DFT results

Formula; Symmetry; Functional; Remark; Result
Lu (0001)/4H SiC (0001)B junction, fit 2; -; r2SCAN+rVV10; this method failed a lab check: work of separation; ideal work of separation 5.06 J m⁻²
SrF2 (110)/trigonal SiO2 (01-11) junction; -; r2SCAN+rVV10; -; shortest interfacial contact distance 1.59 Å
ScInTeO6; P321, No. 150; r2SCAN+rVV10; -; "density 5.89 g/cc; decomposition energy (negative if stable) 1 meV per atom; cohesive energy per atom 5.15 eV atom⁻¹"
WN (10-10)/Pt2Si (101) junction; -; r2SCAN+rVV10; -; "ideal work of separation 1.34 J m⁻²; shortest interfacial contact distance 2.13 Å; contact potential difference V_CPD 0.125 eV"
MgIn2S4 (100)/Cu2ZnSnS4 (001) junction; -; r2SCAN+rVV10; -; "ideal work of separation 0.735 J m⁻²; shortest interfacial contact distance 2.21 Å"
Ag3Sn (100)/V2O5 (001) junction; -; r2SCAN+rVV10; this method failed a lab check: work of separation; ideal work of separation 0.927 J m⁻²
P-3m1 Ti2O(10-10) on Fm-3m CdO(100); -; r2SCAN+rVV10; -; "shortest interfacial contact distance 1.80 Å; dipole-induced potential shift at the interface 0.0248 eV"
ZnSiO3 (100) with a hexagonal GaN (10-10) overlayer; -; r2SCAN+rVV10 with HSE06 band edges; -; "hole barrier from GaN into ZnSiO3 1.64 eV; electron barrier from ZnSiO3 into GaN -0.707 eV"
Au (111)/ZnTe (111)A junction, fit 4; -; r2SCAN+rVV10; this method failed a lab check: work of separation; ideal work of separation 0.852 J m⁻²
GaAs (110)/IrP3 (110) junction; -; r2SCAN+rVV10; -; "ideal work of separation 1.70 J m⁻²; shortest interfacial contact distance 2.25 Å; dipole-induced potential shift at the interface 0.202 eV"
trigonal SiO2 (10-10) with an AlNbO4 (20-1) overlayer; -; r2SCAN+rVV10 with HSE06 band edges; -; "hole barrier from AlNbO4 into SiO2 1.85 eV; electron barrier from SiO2 into AlNbO4 -0.899 eV"
Sr4As2O (101) with a TlAgTe (001) overlayer; -; r2SCAN+rVV10 with HSE06 band edges; -; "hole barrier from TlAgTe into Sr4As2O -0.200 eV; electron barrier from Sr4As2O into TlAgTe -1.07 eV"
NaBr (100)/CsF (100) junction; -; r2SCAN+rVV10; -; "ideal work of separation 0.280 J m⁻²; shortest interfacial contact distance 2.65 Å; dipole-induced potential shift at the interface 2.26 eV"
Ca2GeO4 (010) with a FeAs2 (001) overlayer, fit 2; -; r2SCAN+rVV10 with HSE06 band edges; -; "hole barrier from FeAs2 into Ca2GeO4 2.92 eV; electron barrier from Ca2GeO4 into FeAs2 -1.21 eV"
F-43m GaP(110) on R-3 Y6WO12(10-11), fit 2; -; r2SCAN+rVV10 with HSE06 band edges; -; "hole barrier from GaP into Y6WO12 2.62 eV; electron barrier from Y6WO12 into GaP 0.416 eV"
film of Pt3Os on SiO2; -; r²SCAN; a learned potential made the glass; "eWF 5.01 eV; metal work function after separation from the dielectric 5.26 eV; W_sep (unrelaxed) 0.427 J m⁻²"